Relaxed structures from a DFT study of the reaction O-H* + SiH2(NEt2)2 → O-SiH2(NEt2)* + HNEt2 (first ligand exchange) on hydroxylated monoclinic HfO2(001), with 7.6 bridging OH per nm²

They can include metastable forms, forms that only their symmetry keeps from distorting, and reference structures, such as a clean host or a free molecule. Many lattices were held, and may come from another functional. Learned potentials proposed many of the starting structures, and made any amorphous part.

A slab (8 C, 38 H, 32 Hf, 2 N, 72 O and 1 Si atoms), relaxed in r2SCAN+rVV10 with the first 36 atoms held:
153
Lattice="10.179 0 0 0 10.3684 0 0 0 30" pbc="T T F"
H 3.292 1.962 6
H 8.381 1.962 6.001
H 3.289 7.146 6
H 8.379 7.145 6
O 3.831 1.323 6.473
O 8.92 1.324 6.473
O 3.829 6.508 6.472
O 8.919 6.507 6.472
H 0.565 0.193 6.641
H 5.654 0.192 6.641
H 0.564 5.377 6.64
H 5.653 5.374 6.643
O 4.339 3.886 6.775
O 9.429 3.885 6.775
O 4.34 9.07 6.774
O 9.429 9.07 6.774
O 1.188 0.791 7.1
O 6.277 0.791 7.099
O 1.187 5.975 7.099
O 6.276 5.973 7.1
Hf 2.993 4.966 7.691
Hf 8.083 4.966 7.691
Hf 2.994 10.15 7.691
Hf 8.083 10.15 7.691
Hf 5.069 2.406 7.925
Hf 10.158 2.406 7.924
Hf 5.069 7.59 7.924
Hf 10.158 7.59 7.924
O 1.733 3.438 8.218
O 6.823 3.437 8.218
O 1.733 8.621 8.218
O 6.823 8.621 8.218
O 3.591 1.225 9.029
O 8.681 1.225 9.029
O 3.592 6.409 9.028
O 8.681 6.409 9.028
O 4.032 3.89 9.307
O 9.127 3.89 9.305
O 4.035 9.071 9.295
O 9.123 9.071 9.304
O 0.812 1.645 9.83
O 5.898 1.656 9.834
O 0.815 6.826 9.83
O 5.892 6.84 9.845
Hf 2.461 2.776 10.198
Hf 7.555 2.775 10.194
Hf 2.467 7.953 10.191
Hf 7.557 7.951 10.196
Hf 4.701 0.211 10.642
Hf 9.78 0.217 10.648
Hf 4.694 5.396 10.659
Hf 9.791 5.401 10.657
O 1.301 4.266 10.95
O 6.397 4.282 10.919
O 1.286 9.434 10.935
O 6.401 9.456 10.918
O 3.126 1.321 11.589
O 8.211 1.325 11.591
O 3.117 6.51 11.62
O 8.22 6.507 11.6
O 3.62 9.009 11.826
O 3.616 3.832 11.862
O 8.714 3.836 11.856
O 8.712 9.014 11.866
O 0.354 0.906 12.514
O 5.43 0.865 12.526
O 0.366 6.093 12.541
O 5.424 6.052 12.552
Hf 2.064 4.95 12.827
Hf 7.143 4.944 12.801
Hf 2.058 10.146 12.776
Hf 7.14 10.126 12.797
Hf 4.285 2.385 13.265
Hf 9.372 2.401 13.258
Hf 4.267 7.585 13.263
Hf 9.368 7.579 13.28
O 5.984 3.444 13.547
O 0.876 3.495 13.603
O 0.833 8.73 13.649
O 5.956 8.655 13.577
O 2.686 1.284 14.158
O 7.793 1.273 14.15
O 7.783 6.465 14.165
O 2.683 6.468 14.251
O 3.174 9.149 14.327
O 8.262 3.948 14.406
O 3.216 3.953 14.42
O 8.242 9.129 14.422
O 4.979 1.763 15.243
O 10.06 1.765 15.247
O 10.064 6.946 15.284
O 4.963 6.989 15.264
Hf 1.68 2.732 15.506
Hf 6.754 2.733 15.485
Hf 1.667 8.033 15.507
Hf 6.746 7.959 15.519
Hf 3.698 0.168 15.775
Hf 8.818 0.211 15.77
Hf 3.798 5.391 15.793
Hf 8.8 5.397 15.772
O 5.641 4.445 16.139
O 0.424 4.366 16.3
O 0.435 9.608 16.345
O 5.585 9.624 16.275
H 1.047 5.051 16.621
H 6.226 5.081 16.615
H 6.212 10.304 16.624
O 2.296 1.234 16.695
O 7.446 1.264 16.702
O 7.429 6.467 16.709
H 1.097 10.265 16.687
O 2.223 6.401 16.841
O 2.917 8.97 16.792
O 2.939 3.795 16.861
O 7.977 3.825 16.969
O 8.002 9.012 16.981
H 8.606 8.352 17.336
H 8.547 3.17 17.383
H 2.765 3.883 17.818
H 4.202 5.922 17.769
H 3.547 8.451 18.041
H 5.617 7.335 18.42
Si 2.794 6.334 18.457
H 3.845 2.328 18.709
H 0.373 3.936 18.9
H 5.64 9.85 18.851
H 4.955 4.58 19.024
H 1.476 6.771 19.04
N 3.691 7.92 18.985
C 5.145 7.788 19.295
H 1.393 2.595 19.43
N 2.936 4.889 19.451
H 1.919 8.822 19.588
H 6.907 8.941 19.649
C 5.827 9.102 19.625
C 4.181 2.692 19.684
C 4.213 4.218 19.742
C 0.879 3.5 19.767
H 5.191 2.308 19.86
C 2.937 8.738 19.973
H 3.362 9.747 19.973
H 5.259 7.073 20.117
C 1.85 4.511 20.367
H 3.526 2.269 20.452
H 0.114 3.213 20.496
H 5.519 9.508 20.591
H 4.561 4.525 20.742
H 1.285 5.405 20.652
H 2.295 4.114 21.289
H 2.548 7.121 21.355
C 2.942 8.141 21.365
H 3.945 8.113 21.796
H 2.313 8.741 22.027

A slab (8 C, 38 H, 32 Hf, 2 N, 72 O and 1 Si atoms), relaxed in r2SCAN+rVV10 with the first 36 atoms held:
153
Lattice="10.179 0 0 0 10.3684 0 0 0 30" pbc="T T F"
H 3.292 1.962 6
H 8.381 1.962 6.001
H 3.289 7.146 6
H 8.379 7.145 6
O 3.831 1.323 6.473
O 8.92 1.324 6.473
O 3.829 6.508 6.472
O 8.919 6.507 6.472
H 0.565 0.193 6.641
H 5.654 0.192 6.641
H 0.564 5.377 6.64
H 5.653 5.374 6.643
O 4.339 3.886 6.775
O 9.429 3.885 6.775
O 4.34 9.07 6.774
O 9.429 9.07 6.774
O 1.188 0.791 7.1
O 6.277 0.791 7.099
O 1.187 5.975 7.099
O 6.276 5.973 7.1
Hf 2.993 4.966 7.691
Hf 8.083 4.966 7.691
Hf 2.994 10.15 7.691
Hf 8.083 10.15 7.691
Hf 5.069 2.406 7.925
Hf 10.158 2.406 7.924
Hf 5.069 7.59 7.924
Hf 10.158 7.59 7.924
O 1.733 3.438 8.218
O 6.823 3.437 8.218
O 1.733 8.621 8.218
O 6.823 8.621 8.218
O 3.591 1.225 9.029
O 8.681 1.225 9.029
O 3.592 6.409 9.028
O 8.681 6.409 9.028
O 4.033 3.89 9.306
O 9.127 3.889 9.305
O 4.034 9.07 9.3
O 9.124 9.071 9.304
O 0.811 1.647 9.831
O 5.898 1.655 9.835
O 0.814 6.828 9.832
O 5.894 6.839 9.841
Hf 2.462 2.775 10.196
Hf 7.555 2.775 10.195
Hf 2.467 7.954 10.195
Hf 7.556 7.953 10.194
Hf 4.7 0.212 10.645
Hf 9.782 0.217 10.648
Hf 4.695 5.399 10.657
Hf 9.792 5.399 10.657
O 1.303 4.266 10.948
O 6.397 4.281 10.92
O 1.292 9.439 10.934
O 6.398 9.454 10.921
O 3.125 1.323 11.587
O 8.214 1.325 11.592
O 3.118 6.511 11.621
O 8.219 6.509 11.599
O 3.62 9.012 11.845
O 3.619 3.836 11.856
O 8.714 3.836 11.858
O 8.71 9.016 11.862
O 0.355 0.898 12.519
O 5.433 0.87 12.527
O 0.36 6.084 12.541
O 5.427 6.058 12.548
Hf 7.143 4.942 12.803
Hf 2.066 4.95 12.827
Hf 2.058 10.142 12.784
Hf 7.14 10.127 12.8
Hf 4.286 2.399 13.254
Hf 9.376 2.398 13.261
Hf 4.272 7.58 13.276
Hf 9.355 7.574 13.267
O 5.987 3.447 13.551
O 0.884 3.487 13.6
O 0.841 8.703 13.628
O 5.952 8.663 13.585
O 2.705 1.286 14.149
O 7.799 1.27 14.153
O 2.679 6.469 14.249
O 7.78 6.46 14.164
O 8.265 3.944 14.409
O 3.22 3.956 14.413
O 3.158 9.149 14.368
O 8.248 9.124 14.419
O 4.985 1.767 15.241
O 10.072 1.758 15.245
O 10.063 6.946 15.267
O 4.965 6.986 15.263
Hf 1.688 2.74 15.505
Hf 6.767 2.736 15.493
Hf 1.64 7.996 15.49
Hf 6.749 7.958 15.529
Hf 3.733 0.204 15.755
Hf 8.828 0.209 15.771
Hf 3.792 5.391 15.817
Hf 8.798 5.396 15.776
O 5.64 4.435 16.147
O 0.426 4.372 16.277
O 0.467 9.599 16.319
O 5.598 9.631 16.264
H 1.047 5.052 16.617
O 2.311 1.209 16.677
O 7.467 1.274 16.703
H 6.21 5.046 16.666
O 7.45 6.48 16.713
H 1.121 10.27 16.658
H 6.218 10.281 16.671
O 2.206 6.411 16.825
O 2.96 8.947 16.822
O 2.926 3.784 16.852
O 7.977 3.83 16.97
O 8.013 9.021 16.98
H 8.527 3.181 17.418
H 8.572 8.356 17.393
H 3.212 8.571 17.745
H 2.767 3.917 17.828
H 4.157 5.889 17.766
H 5.435 7.423 18.38
Si 2.727 6.306 18.492
H 3.995 2.311 18.651
H 0.34 3.694 18.748
H 5.145 9.94 18.842
H 1.335 6.616 18.989
H 4.916 4.618 19.08
N 3.513 7.786 19.102
H 1.409 2.396 19.294
C 4.979 7.822 19.29
N 2.851 4.753 19.359
H 6.623 9.196 19.44
C 0.846 3.275 19.624
C 5.537 9.212 19.558
C 4.24 2.666 19.657
C 4.157 4.188 19.74
H 1.717 8.547 19.828
H 5.257 2.341 19.897
H 5.287 7.146 20.102
C 2.767 8.527 20.132
H 3.107 9.569 20.134
C 1.757 4.327 20.248
H 0.08 2.952 20.336
H 3.56 2.18 20.363
H 1.15 5.196 20.524
H 5.306 9.571 20.565
H 4.409 4.508 20.764
H 2.194 3.943 21.178
H 2.523 6.9 21.538
C 2.887 7.932 21.528
H 3.922 7.929 21.88
H 2.294 8.508 22.244

A slab (8 C, 38 H, 32 Hf, 2 N, 72 O and 1 Si atoms), relaxed in r2SCAN+rVV10 with the first 36 atoms held:
153
Lattice="10.179 0 0 0 10.3684 0 0 0 30" pbc="T T F"
H 3.292 1.962 6
H 8.381 1.962 6.001
H 3.289 7.146 6
H 8.379 7.145 6
O 3.831 1.323 6.473
O 8.92 1.324 6.473
O 3.829 6.508 6.472
O 8.919 6.507 6.472
H 0.565 0.193 6.641
H 5.654 0.192 6.641
H 0.564 5.377 6.64
H 5.653 5.374 6.643
O 4.339 3.886 6.775
O 9.429 3.885 6.775
O 4.34 9.07 6.774
O 9.429 9.07 6.774
O 1.188 0.791 7.1
O 6.277 0.791 7.099
O 1.187 5.975 7.099
O 6.276 5.973 7.1
Hf 2.993 4.966 7.691
Hf 8.083 4.966 7.691
Hf 2.994 10.15 7.691
Hf 8.083 10.15 7.691
Hf 5.069 2.406 7.925
Hf 10.158 2.406 7.924
Hf 5.069 7.59 7.924
Hf 10.158 7.59 7.924
O 1.733 3.438 8.218
O 6.823 3.437 8.218
O 1.733 8.621 8.218
O 6.823 8.621 8.218
O 3.591 1.225 9.029
O 8.681 1.225 9.029
O 3.592 6.409 9.028
O 8.681 6.409 9.028
O 4.033 3.89 9.306
O 9.127 3.889 9.305
O 4.034 9.07 9.3
O 9.124 9.071 9.304
O 0.811 1.646 9.831
O 5.898 1.655 9.836
O 0.814 6.828 9.832
O 5.893 6.84 9.842
Hf 2.462 2.776 10.195
Hf 7.555 2.774 10.194
Hf 2.467 7.953 10.194
Hf 7.555 7.953 10.193
Hf 4.699 0.212 10.645
Hf 9.781 0.217 10.648
Hf 4.694 5.399 10.656
Hf 9.792 5.398 10.656
O 1.302 4.266 10.948
O 6.396 4.28 10.92
O 1.291 9.439 10.934
O 6.398 9.455 10.921
O 3.125 1.324 11.587
O 8.214 1.325 11.592
O 3.118 6.511 11.62
O 8.218 6.509 11.599
O 3.62 9.012 11.844
O 3.619 3.836 11.855
O 8.714 3.835 11.858
O 8.71 9.016 11.862
O 0.355 0.897 12.519
O 5.432 0.87 12.528
O 0.36 6.083 12.541
O 5.427 6.057 12.548
Hf 7.142 4.941 12.802
Hf 2.065 4.95 12.826
Hf 2.058 10.142 12.782
Hf 7.139 10.127 12.799
Hf 4.286 2.399 13.253
Hf 9.375 2.398 13.261
Hf 4.273 7.58 13.274
Hf 9.354 7.573 13.265
O 5.986 3.447 13.551
O 0.883 3.487 13.6
O 0.84 8.703 13.626
O 5.952 8.662 13.582
O 2.704 1.287 14.148
O 7.798 1.269 14.153
O 2.678 6.469 14.247
O 7.779 6.459 14.163
O 8.264 3.942 14.409
O 3.22 3.957 14.412
O 3.158 9.148 14.367
O 8.248 9.123 14.42
O 4.984 1.767 15.241
O 10.072 1.756 15.245
O 10.061 6.945 15.265
O 4.965 6.986 15.26
Hf 1.688 2.74 15.505
Hf 6.766 2.736 15.492
Hf 1.638 7.995 15.486
Hf 6.749 7.957 15.527
Hf 3.732 0.204 15.753
Hf 8.826 0.208 15.77
Hf 3.791 5.393 15.815
Hf 8.797 5.395 15.775
O 5.638 4.434 16.147
O 0.424 4.37 16.278
O 0.464 9.597 16.32
O 5.598 9.63 16.258
H 1.045 5.049 16.618
O 2.312 1.21 16.677
O 7.466 1.274 16.703
H 6.207 5.042 16.67
O 7.451 6.481 16.713
H 1.119 10.266 16.657
H 6.216 10.279 16.67
O 2.204 6.411 16.821
O 2.955 8.947 16.817
O 2.928 3.785 16.85
O 7.976 3.83 16.97
O 8.01 9.021 16.981
H 8.528 3.18 17.415
H 8.569 8.355 17.393
H 2.781 3.913 17.828
H 4.158 5.906 17.763
H 3.177 8.581 17.752
H 5.394 7.513 18.326
Si 2.724 6.304 18.489
H 4.092 2.36 18.618
H 0.379 3.665 18.747
H 4.995 10.016 18.823
H 1.327 6.589 18.986
H 4.945 4.68 19.092
N 3.481 7.796 19.104
H 1.47 2.381 19.279
C 4.949 7.888 19.252
H 6.532 9.338 19.347
N 2.875 4.756 19.359
C 5.452 9.299 19.512
C 4.317 2.703 19.633
C 0.894 3.248 19.618
C 4.193 4.219 19.74
H 5.338 2.398 19.879
H 1.678 8.49 19.878
H 5.309 7.22 20.049
C 1.79 4.309 20.248
C 2.734 8.501 20.16
H 3.041 9.553 20.168
H 3.64 2.188 20.322
H 0.136 2.906 20.33
H 1.171 5.167 20.529
H 5.248 9.637 20.531
H 4.429 4.53 20.77
H 2.234 3.925 21.175
H 2.569 6.849 21.549
C 2.901 7.891 21.544
H 3.944 7.913 21.872
H 2.308 8.441 22.281

A slab (8 C, 38 H, 32 Hf, 2 N, 72 O and 1 Si atoms), relaxed in r2SCAN+rVV10 with the first 36 atoms held:
153
Lattice="10.179 0 0 0 10.3684 0 0 0 30" pbc="T T F"
H 3.292 1.962 6
H 8.381 1.962 6.001
H 3.289 7.146 6
H 8.379 7.145 6
O 3.831 1.323 6.473
O 8.92 1.324 6.473
O 3.829 6.508 6.472
O 8.919 6.507 6.472
H 0.565 0.193 6.641
H 5.654 0.192 6.641
H 0.564 5.377 6.64
H 5.653 5.374 6.643
O 4.339 3.886 6.775
O 9.429 3.885 6.775
O 4.34 9.07 6.774
O 9.429 9.07 6.774
O 1.188 0.791 7.1
O 6.277 0.791 7.099
O 1.187 5.975 7.099
O 6.276 5.973 7.1
Hf 2.993 4.966 7.691
Hf 8.083 4.966 7.691
Hf 2.994 10.15 7.691
Hf 8.083 10.15 7.691
Hf 5.069 2.406 7.925
Hf 10.158 2.406 7.924
Hf 5.069 7.59 7.924
Hf 10.158 7.59 7.924
O 1.733 3.438 8.218
O 6.823 3.437 8.218
O 1.733 8.621 8.218
O 6.823 8.621 8.218
O 3.591 1.225 9.029
O 8.681 1.225 9.029
O 3.592 6.409 9.028
O 8.681 6.409 9.028
O 4.032 3.887 9.309
O 9.125 3.888 9.306
O 4.034 9.072 9.304
O 9.123 9.072 9.305
O 0.811 1.647 9.831
O 5.899 1.65 9.833
O 0.812 6.829 9.831
O 5.898 6.834 9.834
Hf 2.461 2.773 10.199
Hf 7.555 2.771 10.196
Hf 2.464 7.957 10.195
Hf 7.554 7.956 10.195
Hf 4.696 0.217 10.651
Hf 9.784 0.217 10.652
Hf 4.696 5.4 10.651
Hf 9.79 5.4 10.653
O 1.301 4.263 10.945
O 6.393 4.268 10.929
O 1.296 9.447 10.936
O 6.391 9.453 10.93
O 3.125 1.329 11.597
O 8.216 1.327 11.595
O 3.126 6.511 11.595
O 8.218 6.51 11.594
O 3.619 3.839 11.874
O 8.715 3.835 11.863
O 3.619 9.02 11.854
O 8.707 9.022 11.861
O 0.356 0.901 12.526
O 5.437 0.89 12.533
O 0.358 6.081 12.533
O 5.442 6.072 12.528
Hf 7.142 4.943 12.802
Hf 2.06 4.951 12.821
Hf 2.055 10.136 12.803
Hf 7.142 10.132 12.804
Hf 4.277 2.398 13.27
Hf 9.38 2.402 13.266
Hf 4.281 7.581 13.256
Hf 9.364 7.58 13.262
O 0.874 3.497 13.619
O 5.964 3.477 13.589
O 0.85 8.695 13.61
O 5.959 8.669 13.591
O 2.698 1.283 14.171
O 7.806 1.276 14.161
O 2.711 6.474 14.165
O 7.782 6.46 14.16
O 8.262 3.944 14.415
O 3.166 9.139 14.4
O 8.255 9.129 14.422
O 3.181 3.959 14.452
O 10.052 6.96 15.249
O 4.99 1.76 15.255
O 10.086 1.761 15.272
O 4.982 6.956 15.252
Hf 1.679 2.771 15.544
Hf 6.764 2.752 15.505
Hf 6.757 7.943 15.515
Hf 1.662 7.953 15.51
Hf 3.741 0.203 15.768
Hf 8.83 0.21 15.776
Hf 3.733 5.428 15.817
Hf 8.823 5.399 15.771
O 0.466 4.406 16.309
O 5.582 4.379 16.254
O 0.465 9.585 16.337
O 5.601 9.617 16.251
O 2.407 1.298 16.724
O 7.469 1.279 16.709
H 6.181 4.995 16.727
H 1.095 5.091 16.659
O 2.233 6.418 16.665
O 7.467 6.472 16.714
H 1.107 10.207 16.744
H 6.218 10.266 16.661
O 2.95 8.978 16.9
O 8.003 3.837 16.971
O 2.918 3.857 17.016
O 8.003 9.022 16.986
H 3.483 3.197 17.432
H 8.568 3.176 17.383
H 8.579 8.358 17.375
H 3.239 8.555 17.744
H 4.521 6.094 17.806
H 5.76 8.11 18.538
H 4.524 0.034 18.659
H 6.004 2.971 18.872
H 6.232 0.002 19.13
Si 3.753 6.183 19.093
H 6.403 5.424 19.198
H 2.323 5.863 19.196
N 3.869 7.9 19.389
C 5.224 8.487 19.416
C 5.235 10.01 19.395
H 2.416 3.282 19.727
H 7.497 3.296 19.754
C 6.408 3.366 19.808
C 5.994 4.816 20.017
H 3.864 2.329 20.054
N 4.55 5.027 20.066
H 2.795 9.54 20.137
H 1.953 8.004 20.181
H 5.791 8.14 20.294
H 4.963 0.068 20.364
C 2.927 8.474 20.359
C 3.136 3.008 20.503
H 6.073 2.727 20.63
H 6.46 5.191 20.944
C 3.809 4.258 21.065
H 2.602 2.466 21.291
H 3.039 4.893 21.521
C 3.328 8.292 21.818
H 4.495 3.992 21.88
H 4.273 8.793 22.043
H 3.447 7.232 22.063
H 2.565 8.711 22.479

A slab (8 C, 38 H, 32 Hf, 2 N, 72 O and 1 Si atoms), relaxed in r2SCAN+rVV10 with the first 36 atoms held:
153
Lattice="10.179 0 0 0 10.3684 0 0 0 30" pbc="T T F"
H 3.292 1.962 6
H 8.381 1.962 6.001
H 3.289 7.146 6
H 8.379 7.145 6
O 3.831 1.323 6.473
O 8.92 1.323 6.473
O 3.829 6.508 6.472
O 8.919 6.507 6.472
H 0.565 0.193 6.641
H 5.654 0.192 6.641
H 0.564 5.377 6.64
H 5.653 5.374 6.643
O 4.339 3.886 6.775
O 9.429 3.885 6.775
O 4.34 9.069 6.774
O 9.429 9.069 6.774
O 1.188 0.791 7.1
O 6.277 0.791 7.099
O 1.187 5.975 7.099
O 6.276 5.973 7.1
Hf 2.993 4.966 7.691
Hf 8.083 4.966 7.691
Hf 2.994 10.15 7.691
Hf 8.083 10.15 7.691
Hf 5.069 2.405 7.925
Hf 10.159 2.406 7.925
Hf 5.069 7.59 7.924
Hf 10.158 7.59 7.924
O 1.733 3.438 8.218
O 6.823 3.437 8.218
O 1.733 8.621 8.218
O 6.823 8.621 8.218
O 3.591 1.225 9.029
O 8.681 1.225 9.029
O 3.591 6.409 9.028
O 8.681 6.409 9.028
O 4.033 3.891 9.306
O 9.127 3.889 9.305
O 4.033 9.07 9.301
O 9.124 9.072 9.304
O 0.811 1.647 9.83
O 5.898 1.654 9.835
O 0.814 6.828 9.832
O 5.894 6.839 9.84
Hf 2.461 2.776 10.195
Hf 7.554 2.775 10.195
Hf 2.467 7.954 10.196
Hf 7.555 7.954 10.192
Hf 4.699 0.212 10.645
Hf 9.781 0.218 10.647
Hf 4.694 5.4 10.657
Hf 9.793 5.398 10.656
O 1.302 4.266 10.948
O 6.395 4.281 10.92
O 1.293 9.441 10.932
O 6.396 9.452 10.923
O 3.126 1.324 11.585
O 8.214 1.326 11.592
O 3.117 6.511 11.622
O 8.219 6.51 11.598
O 3.62 9.01 11.849
O 3.618 3.838 11.855
O 8.714 3.837 11.857
O 8.708 9.017 11.861
O 0.357 0.901 12.517
O 5.433 0.872 12.527
O 0.359 6.084 12.539
O 5.427 6.061 12.548
Hf 7.142 4.943 12.802
Hf 2.067 4.954 12.828
Hf 2.06 10.144 12.781
Hf 7.137 10.126 12.801
Hf 4.288 2.403 13.25
Hf 9.375 2.399 13.26
Hf 4.272 7.577 13.284
Hf 9.351 7.573 13.261
O 0.882 3.492 13.602
O 5.987 3.451 13.552
O 0.84 8.701 13.617
O 5.948 8.665 13.592
O 2.708 1.291 14.144
O 7.798 1.27 14.151
O 7.776 6.461 14.164
O 2.677 6.468 14.252
O 8.265 3.943 14.408
O 3.224 3.957 14.413
O 8.248 9.123 14.42
O 3.153 9.153 14.373
O 4.984 1.774 15.238
O 10.07 1.759 15.242
O 10.064 6.942 15.256
O 4.963 6.983 15.274
Hf 1.688 2.742 15.501
Hf 6.769 2.74 15.492
Hf 1.63 8 15.479
Hf 6.747 7.961 15.533
Hf 3.739 0.214 15.749
Hf 8.827 0.21 15.769
Hf 3.784 5.378 15.838
Hf 8.797 5.397 15.773
O 5.637 4.43 16.156
O 0.416 4.363 16.294
O 0.472 9.604 16.31
O 5.601 9.648 16.26
H 1.04 5.043 16.622
H 1.127 10.285 16.634
O 2.302 1.197 16.668
O 7.47 1.28 16.7
H 6.201 5.026 16.696
O 7.462 6.487 16.714
H 6.223 10.296 16.668
O 2.192 6.425 16.813
O 2.974 8.94 16.817
O 2.906 3.777 16.858
O 7.978 3.835 16.972
O 8.011 9.028 16.982
H 8.545 3.19 17.405
H 8.565 8.37 17.412
H 3.207 8.602 17.727
H 2.633 4.003 17.809
H 4.088 5.797 17.824
H 5.364 7.493 17.964
Si 2.664 6.41 18.482
H 0.901 2.605 18.722
H 1.364 7.043 18.933
C 5.122 7.813 18.979
H 5.398 8.873 19.033
H 0.34 5.067 19.126
N 2.401 4.812 19.228
N 3.667 7.697 19.154
H 2.206 10.11 19.217
H 4.417 4.37 19.405
H 3.899 0.05 19.62
C 0.709 3.036 19.711
C 1.056 4.518 19.746
H 5.81 5.936 19.81
H 7.028 7.211 19.768
H 3.363 3.065 19.896
H 9.83 2.897 19.953
C 3.494 4.154 19.951
C 5.969 7.007 19.95
C 2.973 9.96 19.982
C 3.161 8.479 20.294
H 1.289 2.456 20.435
H 2.203 8.055 20.608
H 0.927 4.907 20.768
H 2.668 0.133 20.883
H 5.752 7.254 20.993
H 3.848 8.361 21.142
C 3.632 4.586 21.406
H 3.733 5.673 21.479
H 4.518 4.13 21.857
H 2.765 4.283 22

A slab (8 C, 38 H, 32 Hf, 2 N, 72 O and 1 Si atoms), relaxed in r2SCAN+rVV10 with the first 36 atoms held:
153
Lattice="10.179 0 0 0 10.3684 0 0 0 30" pbc="T T F"
H 3.292 1.962 6
H 8.381 1.962 6.001
H 3.289 7.146 6
H 8.379 7.145 6
O 3.831 1.323 6.473
O 8.92 1.323 6.473
O 3.829 6.508 6.472
O 8.919 6.507 6.472
H 0.565 0.193 6.641
H 5.654 0.192 6.641
H 0.564 5.377 6.64
H 5.653 5.374 6.643
O 4.339 3.886 6.775
O 9.429 3.885 6.775
O 4.34 9.069 6.774
O 9.429 9.069 6.774
O 1.188 0.791 7.1
O 6.277 0.791 7.099
O 1.187 5.975 7.099
O 6.276 5.973 7.1
Hf 2.993 4.966 7.691
Hf 8.083 4.966 7.691
Hf 2.994 10.15 7.691
Hf 8.083 10.15 7.691
Hf 5.069 2.405 7.925
Hf 10.159 2.406 7.925
Hf 5.069 7.59 7.924
Hf 10.158 7.59 7.924
O 1.733 3.438 8.218
O 6.823 3.437 8.218
O 1.733 8.621 8.218
O 6.823 8.621 8.218
O 3.591 1.225 9.029
O 8.681 1.225 9.029
O 3.591 6.409 9.028
O 8.681 6.409 9.028
O 4.033 3.89 9.306
O 9.127 3.889 9.305
O 4.033 9.07 9.301
O 9.123 9.071 9.304
O 0.81 1.648 9.83
O 5.898 1.653 9.834
O 0.814 6.829 9.832
O 5.894 6.838 9.84
Hf 2.461 2.777 10.195
Hf 7.554 2.775 10.194
Hf 2.467 7.954 10.197
Hf 7.555 7.953 10.193
Hf 4.699 0.211 10.645
Hf 9.781 0.218 10.648
Hf 4.694 5.4 10.657
Hf 9.793 5.398 10.656
O 1.303 4.267 10.948
O 6.394 4.28 10.92
O 1.294 9.442 10.931
O 6.395 9.451 10.924
O 3.126 1.324 11.585
O 8.214 1.326 11.592
O 3.116 6.51 11.623
O 8.218 6.51 11.597
O 3.62 9.009 11.849
O 3.618 3.838 11.857
O 8.713 3.836 11.856
O 8.708 9.017 11.861
O 0.357 0.899 12.517
O 5.433 0.872 12.526
O 0.359 6.083 12.54
O 5.428 6.062 12.547
Hf 7.142 4.943 12.801
Hf 2.067 4.953 12.829
Hf 2.06 10.143 12.781
Hf 7.136 10.124 12.802
Hf 4.288 2.401 13.251
Hf 9.374 2.397 13.258
Hf 4.271 7.575 13.286
Hf 9.351 7.573 13.262
O 0.882 3.49 13.601
O 5.985 3.452 13.554
O 0.841 8.701 13.616
O 5.946 8.665 13.595
O 2.707 1.29 14.144
O 7.798 1.268 14.15
O 7.776 6.46 14.163
O 2.679 6.466 14.253
O 8.264 3.942 14.406
O 3.223 3.956 14.417
O 8.246 9.121 14.421
O 3.154 9.153 14.373
O 4.984 1.77 15.237
O 10.068 1.758 15.242
O 10.065 6.942 15.254
O 4.964 6.977 15.279
Hf 1.686 2.738 15.499
Hf 6.77 2.737 15.492
Hf 1.631 7.998 15.479
Hf 6.746 7.958 15.537
Hf 3.739 0.212 15.751
Hf 8.827 0.207 15.769
Hf 3.783 5.374 15.843
Hf 8.798 5.396 15.771
O 5.634 4.422 16.164
O 0.417 4.365 16.289
O 0.473 9.604 16.308
O 5.6 9.644 16.267
H 1.041 5.045 16.618
H 1.128 10.285 16.631
O 2.299 1.193 16.667
O 7.469 1.277 16.7
H 6.198 5.008 16.713
O 7.469 6.488 16.717
H 6.222 10.292 16.674
O 2.193 6.424 16.814
O 2.977 8.937 16.817
O 2.9 3.772 16.862
O 7.98 3.833 16.97
O 8.012 9.027 16.983
H 8.544 3.19 17.41
H 8.564 8.367 17.414
H 3.224 8.586 17.721
H 2.614 3.995 17.805
H 4.073 5.771 17.84
H 5.378 7.42 17.976
Si 2.656 6.405 18.487
H 0.807 2.647 18.685
H 1.364 7.06 18.929
C 5.134 7.768 18.982
H 5.435 8.822 19.014
H 0.304 5.116 19.106
N 3.676 7.688 19.146
N 2.357 4.814 19.235
H 2.308 10.164 19.171
H 4.359 4.314 19.43
H 4.006 0.036 19.602
C 0.616 3.071 19.677
C 0.998 4.544 19.73
H 7.021 7.121 19.783
H 3.263 3.038 19.909
H 9.731 2.957 19.905
H 5.753 5.896 19.877
C 3.056 9.984 19.949
C 3.424 4.123 19.967
C 5.955 6.965 19.977
C 3.177 8.498 20.27
H 1.171 2.469 20.401
H 2.196 8.114 20.563
H 2.759 0.173 20.843
H 0.863 4.926 20.753
H 5.755 7.258 21.012
H 3.84 8.358 21.134
C 3.559 4.55 21.423
H 3.701 5.632 21.497
H 4.42 4.061 21.887
H 2.674 4.283 22.007
